| Crystal | Case | Functional | Lowest optical phonon at the zone centre (negative if imaginary) [cm⁻¹] | Mean lattice thermal conductivity at 300 K [W/(m K)] | Lattice thermal conductivity across the c axis at 300 K [W/(m K)] | Lattice thermal conductivity along the c axis at 300 K [W/(m K)] | Mean lattice thermal conductivity at 300 K with a single isotope of each element [W/(m K)] |
|---|---|---|---|---|---|---|---|
| Nowotny–Juza lithium zinc nitride | uniaxial strain ε = +1% along [111] | PET-OMat-S+D3(BJ) (machine-learned potential) | 339.4 | 16.65 | 16.84 | 16.28 | 19.90 |